We ran ωB97X-D3(BJ) on gaseous Ru(allyl)Br⁻ (doublet, anion of: (allyl)bromoruthenium) and found that its shortest Ru-C distance (center to ligand) is 2.040 Å, its longest Ru-C distance (center to ligand) is 2.083 Å, its Ru-Br distance is 2.503 Å and its Br-Ru-allyl angle is 177 degrees.

We ran PBEsol on the band of the Ge-H stretch of GeH bonded to two Ge and Si (one mode per cell) at the reacting site before the step Si-H* + Hf(NMe2)4 → Si-Hf(NMe2)3* + HNMe2 on Si0.5Ge0.5(100)-(2×1), with one H on each dimer atom (1.2 nm² cell) (remark: not checked against measurements; one random arrangement of the alloy; rough, from few k-points) and found that its infrared intensity (per cell, summed over both in-plane directions) is 56 km/mol.

We ran RPBE//rev-vdW-DF2 on Mo(110) with adsorbed SiH2(CH3)2 (remark: the same calculation in rev-vdW-DF2 missed its lab check on binding energies; some starts fell apart, so it may be short-lived) and found that its harmonic free energy of adsorption at 10 Pa (200 °C) is 0.04 eV, its harmonic free energy of adsorption at 10 Pa (300 °C) is 0.29 eV and its harmonic free energy of adsorption at 10 Pa (400 °C) is 0.55 eV.

We ran r2SCAN on r2SCAN+rVV10 geometries on a free-standing (011) film of 8 cation layers cut from polar orthorhombic (Pca21) ZrO2 (polar axis c, with 1 × (O²⁻ added on the positive face and O²⁻ taken off on the negative face) per 38 Å² cell) (remark: not checked against measurements; it may have no barrier to the lower form; only metastable) and found that its vacuum level at the polarization's positive face minus that at its negative face is 1.44 eV.

We ran HSE06 on r2SCAN geometries on a Zn atom (bonded to 4 O; 3.30 Å from the defect) at interstitial H (charge -1; as H on metal; nearest metals Ga at 1.6 Å, Zn at 2.1 Å, Zn at 3.0 Å, In at 3.2 Å and Zn at 3.3 Å) in amorphous InGaZnO_x (In/Ga/Zn molar ratio 1/1/2) (remark: such values missed their lab check; a learned potential made the glass; usually not the lowest form at this charge; includes a lasting rearrangement of the glass) and found that its quadrupole coupling C_Q of ⁶⁷Zn is 13.1 MHz.

We ran rev-vdW-DF2 on the reaction 6 Al(N(CH3)2)3(g) + 1/2 [ScCl3]2(g) → Al3Sc(s) + 3 AlCl(g) + 18 CH3NCH2(g) + 9 H2(g) (remark: this method missed its lab check, putting depositions too far uphill) and found that its electronic reaction energy is 30.65 eV, its reaction free energy with each gas at 1 bar (200 °C) is 10.49 eV, its reaction free energy with each gas at 1 bar (300 °C) is 6.97 eV and its reaction free energy with each gas at 1 bar (400 °C) is 3.45 eV.

We ran DD-RSH-CAM on bismuth incorporated on the zinc sublattice in ordered inverse spinel O4SnZn2 (No. 91) (Wyckoff 4c, CN = 4 (O), d_avg = 1.99 Å) (remark: a further charge may be stable) and found that its lowest stable charge is 0.00 e.

We ran optB88-vdW//rev-vdW-DF2 on the elementary step cyclo[C(C(C)(CH3))CCC(CH2)CHCH]* + O* -> cyclo[C(C(C)(CH3))CCC(CH)CHCH]* + OH* on the Ru(0001) surface (remark: not checked against measurements) and found that its reaction energy (each species adsorbed separately) is 1.16 eV.

When hafnium incorporated on the titanium sublattice in TiSi2 (titanium silicide) (No. 70) (chemical potentials bounded by the elemental phases or spontaneous vacancy formation, competing compounds not considered) is calculated with PBEsol on r2SCAN geometries (remark: not checked against measurements), the solution energy (Ti-rich, Hf from bulk Hf) is 0.39 eV and the solution energy (Si-rich, Hf from bulk Hf) is -1.62 eV.

When a gain peak (mostly the symmetric C-H stretch of CH3 bonded to N) in the infrared difference spectrum (after less before, reacting groups only, field normal to the surface, 20 cm-1 line width) of the step O-H* + SiMe2(NMe2)2 → O-SiMe2(NMe2)* + HNMe2 on (0001)-oriented α-Al2O3 with a hydroxylated surface (15.3 bridging OH sites/nm²) (cell area 1.4 nm²) is calculated with r2SCAN+rVV10 (remark: such values missed their lab check in r2SCAN+rVV10; the product may have lower forms), the harmonic wavenumber is 2945 cm-1.

We ran HISS on substitutional N on the O site in amorphous In-Zn-O (In:Zn = 1:3) (O site with Zn–O = 2.02 Å and In–O = 2.11, 2.11, 2.45 Å before defect formation) (remark: a learned potential made the glass; not checked against measurements, and a related check on crystals missed; a single hole may be bound too weakly; one site in one model) and found that its effective correlation energy U is 0.64 eV.

When the third transition state in the aqueous cleavage of the Si-O bond of Si(OSiH3)(OH)2-OSiH3 (a cluster model of SiO2) by water (helped by acetic acid) (3 further explicit waters, etchant at 1 mol/L, associative path; at this point: H transfer) is calculated with ωB97M-V/SMD//B3LYP-D4, the Si-O Wiberg bond order (bond to the leaving group) is 0.44, the intrinsic atomic orbital charge on the central Si is 1.87 e and the intrinsic atomic orbital charge on the leaving O is -0.90 e.

We ran PBEsol on HSE06 geometries on Al on Hf's site next to F on O's site in monoclinic HfO2 (P21/c) (charge +1, spin 1/2, on the O site with 3 Hf at a mean 2.08 Å, about C1 symmetry, nucleus: O with 3 Hf at 2.05 to 2.15 Å, 2.67 Å from the atom with the most spin) (remark: a lower, rearranged state exists; the sign means little, as η is near 1) and found that its quadrupole coupling eQVzz/h of ¹⁷O is 0.88 MHz.

When Be-substituted wurtzite AlN, 12.5% on cation sites, with 4.17% of N sites vacant to compensate (fully relaxed, single Al42Be6N46 SQS) is calculated with HSE06 (remark: this method missed its lab check), the theoretical band gap (counting any defect levels) is 3.40 eV.

We ran ωB97X-D3(BJ) on gaseous Co(OMe)⁻ (quartet, anion of: methoxocobalt) and found that its Co-O distance is 1.876 Å.

We ran r2SCAN+rVV10 on the reaction Hf* + 4 F* + 3 SiCl4(g) → Hf vacancy + HfFCl3(g) + 3 SiFCl3(g) at a top Hf atom (originally bonded to 6 F) on glassy HfF4 (1.39 nm² surface cell) (remark: this method missed its lab check on which materials etch; one site of one small amorphous model) and found that its overall reaction energy per atom removed is 1.93 eV.

We ran RPBE//rev-vdW-DF2 on rhodium (211) substrate carrying an adsorbed layer of atomic nitrogen (surface cell area 1.07 nm²) (remark: the surface itself rearranges) and found that its mean formation energy per adsorbate (9.4 per nm², against N2(g)) is 0.33 eV, its mean formation energy per adsorbate (13.1 per nm², against N2(g)) is 0.72 eV and its mean formation energy per adsorbate (18.7 per nm², against N2(g)) is 1.19 eV.

We ran DD-RSH-CAM on Ge on In's site in InAl7N8 (Cm) (an ordered alloy) (remark: this method missed its lab check) and found that its highest stable charge is 1 e and its lowest stable charge is 0.00 e.

When a single F-for-O substitution in a low-density model of amorphous InGaZnO4 at 5.24 g/cm³ (original O-site coordination: Ga, Zn and In at 1.82, 1.90 and 2.11 Å, respectively) is calculated with r2SCAN (remark: a learned potential made the glass; not checked against measurements; one site in one model; in a larger cell the conduction band may take its electrons), the transition level below conduction band (+1/-1) is -0.40 eV.

When the gas-phase dissociative electron attachment e⁻ + MoOCl(NEt2) → MoOCl + NEt2⁻ is calculated with r2SCAN-D4//ωB97X-D3(BJ) (remark: not checked against measurements; a ground state's spin is unsure), the thermochemical threshold energy at 0 K is 2.67 eV.

We ran HSE06 ΔSCF on an O atom (bonded to 4 Al at 1.85 to 1.98 Å; 4.0 Å from the defect's centre; 1.1 Å into the amorphous Al2O3 from the interface) at an O vacancy (charge +2; 5.1 Å into the amorphous Al2O3 from the interface) in a stack of amorphous Al2O3 on amorphous InGaZnO4 (remark: atoms' shifts narrowly missed their lab check; one small model of the interface; includes a wider rearrangement of the stack; the band offset between the layers probably has the wrong sign; not converged with the cell's size) and found that its core-level O 1s binding-energy shift (relative to the mean line inside the amorphous InGaZnO4 without the defect) is 2.32 eV.

We ran r2SCAN+rVV10 on non-polar orthorhombic (Pbcn) HfO2 with Y on 6.25% of the cation sites and F on 3.12% of the anion sites (stress-free, one quasi-random Hf30Y2O62F2 cell) and found that its effective coordination number of F is 2.9 and its mean bond length of F is 2.204 Å.

When the reaction O-Hf(C5H5)(NMe2)2* + O3 → O-Hf(NMe2)2(C5H5O3)* (oxidant's insertion; following O-H* + HfCp(NMe2)3 → O-Hf(C5H5)(NMe2)2* + HNMe2; the grafted Hf is bonded to one O of the surface) on SiO2(101) surface (α-cristobalite) bearing 4.9 OH/nm² as single silanols (1.63 nm² surface cell) is calculated with rev-vdW-DF2//r2SCAN+rVV10 (remark: not checked against measurements; an electron probably moves on adsorption; its electronic state is in doubt; the surface has already gained unpaired spins), the adsorption energy before reaction (negative if bound) is -0.58 eV.

We ran r2SCAN on HSE06 geometries on the magnesium-oxygen pair (Mg_Si–O_N) in β-N4Si3 (spin-1 defect with charge +1, at the nitrogen site surrounded by 3 silicon atoms at an average of 1.74 Å, symmetry close to C1) and found that its net spin on all the Mg atoms is 0.00 electrons, its net spin on all the N atoms is 2.03 electrons, its net spin on all the O atoms is 0.00 electrons and its net spin on all the Si atoms is -0.03 electrons.